According to PET-MAD-S 1.6 (machine-learned potential), trigonal Cd2MgS3 (space group P-3m1) (+1.5% biaxial strain in the (0001) plane) has an average volume per atom of 19.7 Å3/atom.

According to r2SCAN meta-GGA, monoclinic CuGaHg2S3Te (space group Cm) has an E_form of -0.39 eV per atom.

At the DFT (PBEsol) level, monoclinic BaCd2O4Tl2 (space group C2/m) shows an average volume per atom of 19.5 Å3/atom.

At the WC level, trigonal CaCd2O3 (space group P-3m1) shows a calculated VBM–CBM gap of 0.92 eV.

At the optB88-vdW level, SnZnSe2 (space group P63mc) shows a calculated VBM–CBM gap of 0.47 eV.

According to TM, monoclinic S2Sb2Te (space group C2/m) (remark: doubtful: it includes the strain energy of another functional's geometry) has an E − E(R-3m) of -2.05 meV per atom.

According to HSE12s, tetragonal GeNbTa (space group I4mm) (on the lattice of TaNbSn) has a calculated VBM–CBM gap of 0.00 eV.

At the HSE06 hybrid DFT level, HfPdIn (space group Cmcm) shows a calculated VBM–CBM gap of 0.00 eV.

According to optB88-vdW, orthorhombic NiPtW2 (space group Pmmm) has an average DOS within approximately ±0.2 eV of the Fermi level of 0.800 states/eV per atom and a Fermi-surface average of v_F of 3.557 10⁵ m/s.

According to DFT-LDA, Y3PbC (space group Pm-3m) has a calculated VBM–CBM gap of 0.00 eV.

At the HSE06+D3 level, monoclinic Br5ILi2Te (space group Cm) (+1% uniaxial strain along [100]) shows a maximum first-shell I–neighbour separation r_max of 3.043 Å and an average lateral strain of -0.239 %.

According to HSE06 hybrid DFT, monoclinic CaH4Mg3N4 (space group P2) has an E_form of -0.62 eV per atom.

According to SCAN, LaRu2AsP (space group I4mm) has an average DOS within approximately ±0.2 eV of the Fermi level of 0.486 states/eV per atom.

At the HSE06 hybrid DFT level, tetragonal NiRhZn2 (space group P4/mmm) shows an average DOS within approximately ±0.2 eV of the Fermi level of 0.248 states/eV per atom, a Fermi-surface average of v_F of 7.341 10⁵ m/s, a shear modulus (VRH average) of 77.10 GPa, a Hill Young's modulus E_H of 200.9 GPa, a C11 of 285.0 GPa and a C12 of 80.70 GPa.

According to HSE06 hybrid DFT, HfTiRu2 (space group Fm-3m) (+2.4% biaxial strain in the (001) plane) (remark: without LO-TO splitting) has a highest phonon wavenumber at q = 0 (without LO–TO splitting) of 239 cm-1.

According to TASK, monoclinic AsCdPSr2 (space group P21/m) has a harmonic mean of the directional hole effective masses of 0.338 mₑ.

According to HISS, rhombohedral F6GeNi (space group R-3) has a calculated VBM–CBM gap of 7.53 eV.

At the HSEsol level, orthorhombic Ga3Y4Zn (space group Imm2) shows an average DOS within approximately ±0.2 eV of the Fermi level of 0.569 states/eV per atom.

According to PET-OMat-S (machine-learned potential), orthorhombic IrSi2Ti (space group Pmn21) has an E_form of -0.60 eV per atom.

According to DFT (PBEsol), tetragonal Al2As2GaP (space group I-4m2) (+3.6% biaxial strain in the (001) plane, other dimensions held) has an energy relative to the unstrained structure of 27.76 meV per atom and a mean in-plane stress σ_∥ (positive = tensile) of 5.323 GPa.

According to r²SCAN+rVV10, Pt4S2SeOTe4 (space group Cm) has an average volume per atom of 20.6 Å3/atom.

At the rVV10 level, InAl3N3Sb (space group P3m1) shows a softest optical mode frequency at q = 0 (negative if unstable) of 28.17 cm-1.

According to TASK, tetragonal ordered PbS0.5Se0.5 (space group I-42d) (remark: doubtful) has a harmonic mean of the directional hole effective masses of 0.691 mₑ.

According to MS-B86bl, trigonal zirconium tungstate (space group P-3m1) has a harmonic mean of the directional hole effective masses of 4.266 mₑ.